## monoclinic HfO2 (space group P2_1/c), hafnium monovacancy, charge +1, spin 1/2, about C1 symmetry, nucleus: O with 2 O at 1.41 to 1.43 Å and 1 Hf at 2.68 Å, part of the defect, 3.16 Å from the atom with the most spin
HSE06 results
remark: a lower, rearranged state exists; the state is in doubt
isotropic part of the ¹⁷O hyperfine tensor: -2.50 MHz
anisotropic part b of the ¹⁷O hyperfine interaction (A∥ = a_iso + 2b): -0.46 MHz
¹⁷O quadrupole coupling constant: 22.0 MHz
asymmetry parameter of the electric-field-gradient (EFG) tensor: 0.51
net spin within the atom's Voronoi cell: 0.002 electrons
Np↑ − Np↓ in the atom's PAW sphere: 0.001 electrons

## alpha-quartz O2Si, interstitial carbon atom, charge -1, spin 1/2, about C1 symmetry, nucleus: O with 2 Si at 1.61 to 1.63 Å, 2.87 Å from the atom with the most spin, the higher in isotropic coupling's size of 2 such
PBEsol on HSE06 geometries results
isotropic part of the ¹⁷O hyperfine tensor: -6.07 MHz
anisotropic part b of the ¹⁷O hyperfine interaction (A∥ = a_iso + 2b): -3.45 MHz
¹⁷O quadrupole coupling constant: -4.77 MHz
net spin within the atom's Voronoi cell: 0.022 electrons

## alpha-quartz GeO2 (space group P3_121), germanium monovacancy, charge -3, spin 1/2, about C1 symmetry, nucleus: O with 2 Ge at 1.74 to 1.75 Å, 2.95 Å from the atom with the most spin
r²SCAN on HSE06 geometries results
remark: this charge is never the stable one; in a test radical the isotropic part was over 25% off the all-electron value
isotropic part of the ¹⁷O hyperfine tensor: -9.30 MHz
anisotropic part b of the ¹⁷O hyperfine interaction (A∥ = a_iso + 2b): -2.77 MHz

## beta-CSi, substitutional oxygen impurity at the carbon site, 3C polytype, charge +1, spin 1/2, about Td symmetry, nucleus: O with 4 Si at 1.99 to 2.02 Å, part of the defect, 1.99 Å from the atom with the most spin
DD-PBE0 on HSE06 geometries results
remark: the cell is far too small for this state
isotropic part of the ¹⁷O hyperfine tensor: -114 MHz
anisotropic part b of the ¹⁷O hyperfine interaction (A∥ = a_iso + 2b): 0.00 MHz
¹⁷O quadrupole coupling constant: 0.00 MHz
net spin within the atom's Voronoi cell: 0.020 electrons

## bixbyite In2O3 (space group Ia-3), oxygen monovacancy adjacent to an indium monovacancy, charge 0, spin 1/2, on the In site with 6 O at a mean 2.19 Å, about C1 symmetry, nucleus: O with 3 In at 2.17 to 2.28 Å, with the most spin
PBEsol on HSE06 geometries results
remark: this charge is never the stable one
isotropic part of the ¹⁷O hyperfine tensor: -25.0 MHz
anisotropic part b of the ¹⁷O hyperfine interaction (A∥ = a_iso + 2b): -91.4 MHz
¹⁷O quadrupole coupling constant: -7.22 MHz
net spin within the atom's Voronoi cell: 0.634 electrons

## InGaZnO4 (space group P2/m), Zn on In's site, Ga and Zn ordered in rows, charge 0, spin 1/2, on the In site with 6 O at a mean 2.19 Å, about C2h symmetry, nucleus: O with 2 Ga at 1.90 Å and 1 Zn at 2.00 Å, 3.01 Å from the atom with the most spin, mean of 4 alike
PBEsol on HSE06 geometries results
isotropic part of the ¹⁷O hyperfine tensor: -1.19 MHz
anisotropic part b of the ¹⁷O hyperfine interaction (A∥ = a_iso + 2b): -3.79 MHz
¹⁷O quadrupole coupling constant: 4.89 MHz
net spin within the atom's Voronoi cell: 0.023 electrons

## Si2N2O (space group Cmc21), O on N's site next to a vacancy of Si, charge -2, spin 1/2, about C1 symmetry, nucleus: O with 2 Si at 1.62 Å, part of the defect, 3.04 Å from the atom with the most spin
PBEsol on HSE06 geometries results
isotropic part of the ¹⁷O hyperfine tensor: 1.66 MHz
anisotropic part b of the ¹⁷O hyperfine interaction (A∥ = a_iso + 2b): -0.17 MHz
¹⁷O quadrupole coupling constant: -4.68 MHz
net spin within the atom's Voronoi cell: 0.000 electrons

## wurtzite OZn, zinc monovacancy adjacent to a substitutional tin impurity at the zinc site, charge +2, spin 1, about Cs symmetry, nucleus: O with 4 Zn at 1.95 to 1.99 Å, 3.0 Å from the atom with the most spin, mean of 2 alike
PBEsol on HSE06 geometries results
isotropic part of the ¹⁷O hyperfine tensor: -1.28 MHz
anisotropic part b of the ¹⁷O hyperfine interaction (A∥ = a_iso + 2b): -4.09 MHz
¹⁷O quadrupole coupling constant: -0.54 MHz
net spin within the atom's Voronoi cell: 0.054 electrons

## α-Al2O3, substitutional indium impurity at the aluminum site, charge +1, spin 1/2, about C1 symmetry, nucleus: O with 3 Al at 1.86 to 2.06 Å and 1 In at 2.37 Å, with the most spin
PBEsol on HSE06 geometries results
isotropic part of the ¹⁷O hyperfine tensor: -21.8 MHz
anisotropic part b of the ¹⁷O hyperfine interaction (A∥ = a_iso + 2b): -57.2 MHz
¹⁷O quadrupole coupling constant: -5.85 MHz
net spin within the atom's Voronoi cell: 0.363 electrons

## beta-Ga2O3 (space group C2/m), C on O's site next to a vacancy of O, charge +1, spin 1/2, on the O site with 3 Ga at a mean 1.91 Å and the O site with 4 Ga at a mean 2.01 Å, about Cs symmetry, nucleus: O with 4 Ga at 1.87 to 2.18 Å, 2.83 Å from the atom with the most spin, mean of 2 alike
HSE06 results
remark: this charge is never the stable one
isotropic part of the ¹⁷O hyperfine tensor: -8.14 MHz
anisotropic part b of the ¹⁷O hyperfine interaction (A∥ = a_iso + 2b): -2.86 MHz
net spin within the atom's Voronoi cell: 0.017 electrons
local s-channel spin population (PAW-sphere projection): 0.001 electrons
Np↑ − Np↓ in the atom's PAW sphere: 0.011 electrons

## monoclinic O2Zr, substitutional copper impurity at the zirconium site, charge +1, spin 1, about C1 symmetry, nucleus: O with 3 Zr at 2.08 to 2.19 Å and 1 O at 2.30 Å, 4.96 Å from the atom with the most spin
DD-PBE0 on HSE06 geometries results
remark: a lower, rearranged state exists
isotropic part of the ¹⁷O hyperfine tensor: -21.8 MHz
anisotropic part b of the ¹⁷O hyperfine interaction (A∥ = a_iso + 2b): -20.0 MHz
¹⁷O quadrupole coupling constant: -3.39 MHz
net spin within the atom's Voronoi cell: 0.241 electrons

## ordered Hf0.5Zr0.5O2 (space group Pc), oxygen monovacancy adjacent to a substitutional carbon impurity at the oxygen site, polar orthorhombic phase, Hf and Zr in alternate (001) planes, charge -1, spin 1/2, on the O site with 1 Hf and 2 Zr at a mean 2.11 Å and the O site with 2 Hf and 2 Zr at a mean 2.19 Å, about C1 symmetry, nucleus: O with 2 Zr at 2.06 to 2.20 Å and 1 Hf at 2.09 Å, 3.73 Å from the atom with the most spin
PBEsol on HSE06 geometries results
remark: this charge is never the stable one
isotropic part of the ¹⁷O hyperfine tensor: -5.53 MHz
anisotropic part b of the ¹⁷O hyperfine interaction (A∥ = a_iso + 2b): -2.22 MHz
¹⁷O quadrupole coupling constant: 1.28 MHz
net spin within the atom's Voronoi cell: 0.036 electrons

## HfSiO4 (space group I41/amd), vacancy of Hf, charge -3, spin 1/2, about Cs symmetry, nucleus: O with 1 Si at 1.61 Å and 2 Hf at 2.13 to 2.30 Å, 2.74 Å from the atom with the most spin, mean of 2 alike
PBEsol on HSE06 geometries results
remark: this charge is never the stable one
isotropic part of the ¹⁷O hyperfine tensor: 0.08 MHz
anisotropic part b of the ¹⁷O hyperfine interaction (A∥ = a_iso + 2b): -5.04 MHz
net spin within the atom's Voronoi cell: 0.029 electrons